DFT results

Formula, Space group, System, Theory, Remark, Result
one chromium atom on an unsupported GaSe monolayer with one selenium vacancy on the upper side, -, -, r2SCAN+rVV10, "this method missed its lab check; the highest hop lies on one face, not in the crossing", "energy of the transition state for crossing the sheet, with the free atom as zero -0.99 eV; saddle-point energy for Cr permeation through the sheet, relative to bulk Cr 2.76 eV; energy change from an adatom on the pristine sheet to the transition state for crossing the sheet -0.11 eV"
the reaction WCl6* + Al* → WCl5* + AlCl* on W(110), -, -, r2SCAN+rVV10//rev-vdW-DF2, this method puts whole depositions too far uphill, "energy change of the surface reaction, each species adsorbed on its own -3.92 eV"
zirconium arsenide Zr3As2, "Pnma, orthorhombic", r2SCAN-optimized geometry with lattice parameters b < c < a, r2SCAN + SOC, -, Sharvin conductance per unit area through the (001) plane 0.248 ×10¹⁵ S/m²; Sharvin conductance per unit area through the (100) plane 0.220 ×10¹⁵ S/m²; Sharvin conductance per unit area through the (010) plane 0.198 ×10¹⁵ S/m²; Sharvin conductance per unit area through the (110) plane 0.201 ×10¹⁵ S/m²; Sharvin conductance per unit area through the (101) plane 0.246 ×10¹⁵ S/m²; Sharvin conductance per unit area through the (011) plane 0.209 ×10¹⁵ S/m²
monoclinic HfO2, P21/c, "La on Hf's site next to a vacancy of O, charge +2, spin 1/2, on the O site with 3 Hf at a mean 2.08 Å, about C1 symmetry, nucleus: Hf with 7 O at 2.03 to 2.59 Å, 2.59 Å from the atom with the most spin", r2SCAN on HSE06 geometries, -, Voronoi atomic spin population ρ -0.003 electrons
gaseous Ir(PF3)2, -, name: bis(trifluorophosphine)iridium, ωB97M-V//ωB97X-D3(BJ), not checked against measurements, ionization energy without geometry relaxation 8.17 eV; IP_ad 7.51 eV; electron affinity (vertical) 1.93 eV; adiabatic electron affinity EA_ad 2.67 eV; anion VDE 3.16 eV
intermetallic Zr2Al3, "Fdd2, orthorhombic", "r2SCAN cell and atomic positions, with b > a > c", LAK + Boltzmann transport with a constant mean free path, the same calculation in r2SCAN missed its lab check; so anisotropic that a polycrystal's value can lie far from the mean, effective carrier density derived from the magnitude of the averaged Hall coefficient at 295 K 1.40 ×10²² cm⁻³; Hall mobility per nm of mean free path at 295 K 2.27 cm2/V·s
wurtzite AlN with Be on 16.7% of the cation sites and Ge on 16.7% of the cation sites, -, "stress-free, one quasi-random Al32Be8Ge8N48 cell, single domain", r2SCAN+rVV10, this method missed its lab check, "d33 3.8 pm/V; d31 -1.5 pm/V; d15 -1.9 pm/V; d33,f with in-plane substrate clamping, along c 2.98 pm/V"
polar orthorhombic Hf0.5Zr0.5O2 (space group 29) with a cation-site Ti fraction of 6.25%, -, "(001) film with εxx = εyy = +1% in the film plane, one Hf15Zr15Ti2O64 SQS supercell, homogeneous reversal via space group Pbcm, O atoms traversing the cation planes", r2SCAN+rVV10, not checked against measurements, "ferroelectric switching energy barrier 144.0 meV per formula unit; E_reversed − E_initial (dopants fixed in place) 0.6 meV per formula unit; c-axis spontaneous polarization, half the polarization change on switching 71.2 μC/cm2"
"thermally activated (plasma-free) ALD of CoAl on CoAl(110) exposing both Al and Co, half-cycles in the order CoH(PF3)4, AlH(CH3)2", -, "doses: 10 Pa for 2 s then 100 Pa for 10 s, with 5 s purges", a mean-field microkinetic model on optB88-vdW//rev-vdW-DF2 (worse than guessing on published processes), "this model missed its lab check; growth from the precursor alone may be false; no growth of CoAl, with solid C favoured; that may be false, as this functional puts deposition too far uphill; not yet steady", net areal density of Al atoms added per cycle at 200 °C 0.066 atoms/nm²; net areal density of Co atoms added per cycle at 200 °C 0.00 atoms/nm²
4H-SiC, "P6_3mc, hexagonal", "antimony atom occupying a carbon lattice site (Sb_{C}), 4H phase, C h-site, charge state 0, spin moment 1 μB per defect, defect density 1e20 cm^-3", HSE06 (partly with r2SCAN force constants) + T-matrix and Boltzmann transport, "the same calculation in r2SCAN missed its lab check; leaves out scattering by the defect's spin or reorientation; from a small supercell, whose images affect the defect strongly", average inverse relaxation time for phonon-defect scattering at 2 THz (force-constant change ΔK only) 0.11 ns⁻¹; average inverse relaxation time for phonon-defect scattering at 3 THz (force-constant change ΔK only) 0.63 ns⁻¹; average inverse relaxation time for phonon-defect scattering at 4 THz (force-constant change ΔK only) 2.4 ns⁻¹; average inverse relaxation time for phonon-defect scattering at 6 THz (force-constant change ΔK only) 61 ns⁻¹; average inverse relaxation time for phonon-defect scattering at 8 THz (force-constant change ΔK only) 140 ns⁻¹; average inverse relaxation time for phonon-defect scattering at 12 THz (force-constant change ΔK only) 100 ns⁻¹
gas-phase dissociation Zr(OMe)4(OH2)⁻ (in loosely held pieces) → Zr(OMe)3(OH2)⁻ + OCH3, -, -, ωB97M-V//ωB97X-D3(BJ), not checked against measurements; the ion is at best metastable, E_diss at 0 K 4.24 eV
"silicon (100) surface (2×1) whose dimers each carry one hydrogen atom and one OH group, with all the groups on the same side of the row", -, "surface Si atom (bonded to 3 Si, and to F of the adsorbate; 2.8 Å below the adsorbate-free surface's top heavy atom; one of 2 alike) beside reacted ClF3 (split into Cl (on Si) and 3 × F (on Si)), coverage 0.85 × 10¹⁴ cm⁻²", r2SCAN on r2SCAN+rVV10 geometries, other products may be lower, "net Bader charge of the silicon atom in the ground state 0.69 e; Bader charge on core-ionised Si, counting the hole's positive charge -0.35 e; spread of the Si 2p3/2 initial-state shifts across like atoms (highest minus lowest) 0.12 eV"
Ru substituting for Ta in amorphous TaN, -, mean value over the sites sampled, PBEsol on r2SCAN geometries, not checked against measurements; a learned potential made the glass; some hops differ from the host atom's; some hops don't start from their lowest state; sites were chosen for an easy hop of the host's atom, "binding energy with an adjacent tantalum vacancy, positive when binding is favorable -0.17 eV; Q − Q_self for the vacancy hop, with Ta as the self-diffusing atom (barrier difference less binding) -1.12 eV"
Ni3C, R-3c, r2SCAN structure, r²SCAN, -, mean Fermi velocity vF 3.01 ×10⁵ m/s
"cleavage of hydrogen from surface-bound CH3CH, with CH2CH and H both staying adsorbed, on Mo5Si3(110) terminated by silicon", -, -, RPBE//rev-vdW-DF2, -, "forward barrier Ea,fwd, referenced to the adsorbed reactant 1.11 eV"
polar orthorhombic (Pca21) Hf0.5Zr0.5O2 with La on 6.25% of the cation sites and F on 3.12% of the anion sites, -, "stress-free, one quasi-random Hf15Zr15La2O62F2 cell, uniform polarization reversal through the tetragonal structure", LDA, not checked against measurements, "ferroelectric switching energy barrier 46.0 meV per formula unit; E_reversed − E_initial (dopants fixed in place) 11.9 meV per formula unit; c-axis spontaneous polarization, half the polarization change on switching 50.5 μC/cm2"